First-principles data

According to PBEsol, PtCaGe in I41md, #109 has a formation energy of -0.87 eV/atom.
At the r2SCAN level, Sc4Zr4Pt7Cu in P4/mmm (no spin) shows a formation energy of -1.03 eV/atom.
According to r2SCAN+rVV10, IrKTe2 in P-3m1, #164 has a formation energy of -0.64 eV/atom.
At the r2SCAN+rVV10 level, Ca2P in R-3m, #166 shows a formation energy of -1.00 eV/atom.